crystal & space group & system & method & remark & work function [eV] \\
\hline
monoclinic MoVS$_{3}$Se & Pm & two-dimensional crystal, 2L & HISS & doubtful & 5.82 \\